Calculated properties

| crystal | symmetry | case | functional | remark | result |
|---|---|---|---|---|---|
| Co | Fm-3m | C-N pair (interstitial C and interstitial N), 108-site supercell, 3.70 Å apart, sharing 1 host neighbour, C beside 6 Co, N beside 6 Co | RPBE on rescaled r2SCAN geometries | not checked against measurements | binding energy of the complex (positive if association is favoured) -0.077 eV |
| molybdenum | Im3̄m | interstitial C paired with interstitial H, 3.58 Å pair in a 108-site cell, first shells of 6 Mo for C and 4 Mo for H, 1 host atom common to both | PBEsol on rescaled r2SCAN geometries | not checked against measurements; the interaction reaches far, so further shells and periodic images may matter | binding energy of the complex (positive if association is favoured) 0.090 eV |
| one O atom on free-standing monolayer h-BN with a single B vacancy whose 3 rim atoms are replaced by O | - | - | RPBE-D3(0) on r2SCAN+rVV10 geometries | barely checked against measurements | E_ads at the preferred site (vs. isolated atom, > 0 if bound) 1.76 eV; relative energy at the most stable site, ½ O₂ reference 1.12 eV; deepest-site energy with respect to the adsorbed atom on the undefected layer -0.16 eV |
| iridium | Fm3̄m | O-S pair (both atoms off-center substitutionals on Ir sites), 108-site supercell, r = 2.92 Å, lattice-site spacing 2.72 Å, no neighbours of the host in common, O with 3 Ir neighbours, S with 4 Ir neighbours | RPBE on rescaled r2SCAN geometries | the same calculation in r2SCAN missed its lab check on indium's pairs in Cu and Ag; may include binding to the vacancies beside the guests | binding energy of the complex (positive if association is favoured) 0.764 eV |
| wolfram | Im3̄m | interstitial C paired with interstitial O, 3.63 Å pair in a 108-site cell, first shells of 6 W for C and 4 W for O, 1 host atom common to both | PBEsol on rescaled r2SCAN geometries | not checked against measurements; the interaction reaches far, so further shells and periodic images may matter | binding energy of the complex (positive if association is favoured) 0.292 eV |
| aluminium | Fm3̄m | interstitial N paired with Co substituting for Al, 108-site supercell, pair distance 1.96 Å, no shared host neighbors, N coordinated to 3 Al | PBEsol on rescaled r2SCAN geometries | not checked against measurements | binding energy of the complex (positive if association is favoured) -0.460 eV |
| nickel monosilicide | Pnma | complex of two aluminum atoms replacing two silicon atoms, MnP-type, supercell with 96 lattice sites, 2.72 Å apart after relaxation, sites 2.65 Å apart in the perfect lattice, 2 host neighbours in common | PBEsol on rescaled r2SCAN geometries | not checked against measurements | binding energy of the complex (positive if association is favoured) -0.052 eV |
| one magnesium atom on an unsupported, defect-free monolayer of GaSe | - | - | HSE06+rVV10 on r2SCAN+rVV10 geometries | the same calculation in r2SCAN+rVV10 missed its lab check; a lower state that displaces an atom of the sheet isn't counted | E_bind at the most favourable binding site, free-atom reference, positive when bound 0.20 eV |
| copper | Fm3̄m | pair of substitutional vanadium (replacing copper) and interstitial oxygen atoms, separated by 3.01 Å, 3 host atoms adjacent to both, 6 Cu around O, 108-site supercell | r²SCAN | not checked against measurements | binding energy of the complex (positive if association is favoured) -0.061 eV |
| ruthenium metal | P6₃/mmc | interstitial O paired with Ti substituting for Ru, supercell size: 96 sites | PBEsol on rescaled r2SCAN geometries | not checked against measurements | binding energy (most stable structure identified, positive for attraction and negative for repulsion) 1.050 eV |
| single Hf atom on freestanding 1T-TiS₂ monolayer with two S vacancies at nearest sites on opposite faces | - | - | RPBE on r2SCAN+rVV10 geometries | the same calculation in r2SCAN+rVV10 missed its lab check; the empty opening is metastable; at its deepest site the atom has taken the place of one Ti, which it pushed off; a lower state that displaces an atom of the sheet isn't counted | E_bind at the most favourable binding site, free-atom reference, positive when bound 6.47 eV; energy change from an adatom on the pristine sheet to the most stable site -0.47 eV |
| single Zr atom on free-standing graphene with a double vacancy in its 555-777 reconstruction | - | - | HSE06+rVV10 on r2SCAN+rVV10 geometries | the same calculation in r2SCAN+rVV10 missed its lab check; a lower state that displaces an atom of the sheet isn't counted | E_bind at the most favourable binding site, free-atom reference, positive when bound 4.72 eV; energy change from an adatom on the pristine sheet to the most stable site -2.72 eV |
| Hf single atom on free-standing 1L h-BN with a four-atom vacancy cluster (one N plus three neighbours) whose 6 rim atoms are substituted by O | - | - | rev-vdW-DF2 on r2SCAN+rVV10 geometries | the same calculation in r2SCAN+rVV10 missed its lab check | E_bind at the most favourable binding site, free-atom reference, positive when bound 1.37 eV; transition-state energy for penetration relative to the free atom -0.96 eV; energy change from an adatom on the pristine sheet to the most stable site -0.60 eV; transition-state energy for passing through the sheet, relative to an adatom on the pristine sheet -0.19 eV |
| Re single atom + V_S(top) in free-standing GaS monolayer | - | - | HSE06+rVV10 on r2SCAN+rVV10 geometries | the same calculation in r2SCAN+rVV10 missed its lab check | E_bind at the most favourable binding site, free-atom reference, positive when bound 6.40 eV; energy change from an adatom on the pristine sheet to the most stable site -6.32 eV |
| one calcium atom on an unsupported, defect-free monolayer of InSe | - | - | r2SCAN+rVV10 | this method missed its lab check; may not be converged; a lower state that displaces an atom of the sheet isn't counted | E_bind at the most favourable binding site, free-atom reference, positive when bound 1.42 eV; most favorable site energy measured from bulk calcium 0.82 eV |
| ruthenium monoaluminide | Pm3̄m | interstitial C paired with interstitial O, CsCl type structure, 108-site supercell, 2.49 Å apart, sharing 1 host neighbour, C beside 2 Al and 4 Ru, O beside 2 Al and 2 Ru | RPBE on rescaled r2SCAN geometries | not checked against measurements | binding energy of the complex (positive if association is favoured) -0.619 eV |
| single Si atom on free-standing nanoporous graphene (one hexagon of six C atoms removed, 6 pore-edge atoms substituted by O) | - | - | rev-vdW-DF2 on r2SCAN+rVV10 geometries | barely checked against measurements | E_ads at the preferred site (vs. isolated atom, > 0 if bound) 2.78 eV |
| single Sr atom on freestanding 1T-ZrS₂ monolayer with one S vacancy in the top S layer | - | - | r2SCAN+rVV10 | this method missed its lab check | E_bind at the most favourable binding site, free-atom reference, positive when bound 3.82 eV; transition-state energy for penetration relative to the free atom 0.02 eV; most favorable site energy measured from bulk strontium -1.84 eV; energy of the penetration transition state referenced to bulk Sr 2.00 eV; energy change from an adatom on the pristine sheet to the most stable site 0.32 eV; transition-state energy for passing through the sheet, relative to an adatom on the pristine sheet 4.16 eV |
| one Na atom on free-standing monolayer 1H-MoS2 with two S vacancies, one in each face and as close as they can be, at 4% biaxial tension | - | - | rev-vdW-DF2 on r2SCAN+rVV10 geometries | the same calculation in r2SCAN+rVV10 missed its lab check | E_bind at the most favourable binding site, free-atom reference, positive when bound 2.36 eV; energy change from an adatom on the pristine sheet to the most stable site -0.57 eV |
| one Mo atom on free-standing pristine monolayer 1T-PtS2 | - | - | RPBE on r2SCAN+rVV10 geometries | the same calculation in r2SCAN+rVV10 missed its lab check; at its deepest site the atom has taken the place of one Pt, which it pushed off | E_bind at the most favourable binding site, free-atom reference, positive when bound 3.89 eV |
| one Cr atom on free-standing pristine monolayer 1H-WSe2, at 6% biaxial tension | - | - | HSE06+rVV10 on r2SCAN+rVV10 geometries | the same calculation in r2SCAN+rVV10 missed its lab check | E_bind at the most favourable binding site, free-atom reference, positive when bound 1.41 eV |
| one C atom on free-standing graphene with a six-atom hole (one ring) | - | - | r2SCAN+rVV10 | barely checked against measurements | E_ads at the preferred site (vs. isolated atom, > 0 if bound) 7.95 eV; deepest-site energy with respect to the adsorbed atom on the undefected layer -6.95 eV |
| elemental silver | Fm3̄m | In-Ni complex formed by replacing two Ag atoms with one In and one Ni, cell with 108 lattice sites, actual separation 5.03 Å, nominal site separation 5.03 Å, 2 mutual host neighbours | RPBE on rescaled r2SCAN geometries | the same calculation in r2SCAN missed its lab check on indium's pairs in Cu and Ag; may not be converged with the k-mesh | binding energy of the complex (positive if association is favoured) -0.013 eV |
| Pb single atom + V_S(top) in free-standing GaS monolayer | - | - | rev-vdW-DF2 on r2SCAN+rVV10 geometries | the same calculation in r2SCAN+rVV10 missed its lab check | E_bind at the most favourable binding site, free-atom reference, positive when bound 2.26 eV; transition-state energy for penetration relative to the free atom 0.31 eV; energy change from an adatom on the pristine sheet to the most stable site -1.45 eV; transition-state energy for passing through the sheet, relative to an adatom on the pristine sheet 1.12 eV |